Computed values

According to PBEsol+D3, Al7GaP3As4Sb in Pm, monoclinic (remark: doubtful: it includes the strain energy of another functional's geometry) has a formation energy referenced to the Pm phases of Ga8P3As4Sb and Al8P3As4Sb of 2.552 meV/atom.
At the r²SCAN level, Zr4In2BO in P-3m1 shows a density of 6.907 g/cm3, a mean NN distance of 2.523 Å, a lattice parameter a of 3.424 Å, a cell parameter along the c axis of 14.72 Å and an average nearest-neighbor distance at the 6-coordinate O site of 2.295 Å.
At the MACE-MPA-0 (machine-learned potential) level, Lu2PdAg in P4/mmm, tetragonal (+0.5% strain applied along the [110] axis) shows a lowest optical phonon frequency at Γ (imaginary shown as negative) of 54.93 cm^-1.
According to BEEF-vdW, CaYB4 in P6/mmm, hexagonal has a formation energy from the elements of -0.36 eV atom⁻¹.
According to vdW-DF-cx, Rb2CdF6 in Fm-3m, cubic (remark: without LO-TO splitting) has a maximum zone-center phonon frequency (no LO-TO splitting) of 430 cm^-1.
At the rMS-RPBEl level, MgZnS2 in Pmc2_1, orthorhombic shows a theoretical direct band gap of 3.107 eV.
At the PET-OMat-S (machine-learned potential) level, CsRbCa2Sb2 in P4mm shows a cell volume per atom of 43.0 Å³/atom.
At the GGA-PBEsol level, NaAlS2 in P-3m1, trigonal (remark: doubtful) shows a directionally averaged hole effective mass (harmonic mean) of 0.760 mₑ.
According to HISS, NaAlSnS4 in I-4, tetragonal (remark: doubtful) has a directionally averaged hole effective mass (harmonic mean) of 1.101 mₑ.
At the r²SCAN level, TaNbAu in P4/nmm, tetragonal shows a phonon-limited basal-plane resistivity at 300 K of 21.44 micro-ohm cm, an e-ph resistivity at 300 K (I ∥ c) of 26.41 micro-ohm cm, a λep of 0.499 and a mean free path of electrons at 300 K of 5.830 nm.
According to TASK, CuAl3As2Se2 in P-4m2, tetragonal has a directionally averaged hole effective mass (harmonic mean) of 0.706 mₑ.
According to LDA (VWN), HfZrTa2Ge2 in I4mm, tetragonal (+1% strain applied along the [110] axis) has a density of states within about 0.2 eV of the Fermi energy of 0.483 states/eV per atom.
According to MACE-MPA-0 (machine-learned potential), ZnIn2S2TeSe in P1 has a bulk elastic modulus of 33 GPa.
At the r²SCAN level, LaRhP in I4_1md, tetragonal (-0.8% strain applied along the [110] axis) shows a density of states within about 0.2 eV of the Fermi energy of 0.517 states/eV per atom, an energy relative to the unstrained structure of 0.431 meV/atom and a uniaxial stress σ (positive in tension) of -0.920 GPa.
According to r²SCAN, HgBe3Se3Te in P3m1, trigonal has a density of states within about 0.2 eV of the Fermi energy of 0.333 states/eV per atom.
At the GGA-PBEsol level, PtNiCoAl3 in P4mm shows a bulk elastic modulus of 190 GPa.
At the GGA-PBEsol level, La2HfO5 in C2/c, monoclinic shows a formation energy from the elements of -3.52 eV atom⁻¹.
According to GGA-PBEsol, CsLiTe in P-6m2, hexagonal has a lowest optical phonon frequency at Γ (imaginary shown as negative) of 62.45 cm^-1, an average ε∞ of 4.491, a mean phonon thermal conductivity κph at a temperature of 300 K of 1.477 W/(m K), a phonon thermal conductivity κph in the plane normal to c at 300 K of 1.618 W/(m K), a lattice thermal conductivity parallel to c (300 K) of 1.195 W/(m K) and a directionally averaged lattice thermal conductivity at 300 K without isotope scattering of 1.523 W/(m K).
At the r²SCAN level, CsScGeBr6 in P312, trigonal shows a cell volume per atom of 39.4 Å³/atom.
At the RPA@r2SCAN level, MgYNO in P4/mmm, tetragonal shows a formation energy from the elements of -2.33 eV atom⁻¹.
According to HSE, In2Al5P3As4 in R3m (on the lattice of In2Ga5P3As4) has a theoretical band-gap energy of 1.96 eV.
At the HSE level, Zr2CuAs4 in P-4m2, tetragonal (-0.75% biaxial strain parallel to (001)) shows a theoretical band-gap energy of 0.00 eV.
According to OFR2, Ta2WMo in P4/mmm has a density of states within about 0.4 eV of the Fermi energy of 0.759 states/eV per atom.
According to DFT-LDA, Hf2PtNiGe2 in R3m, rhombohedral has a cell volume per atom of 17.2 Å³/atom.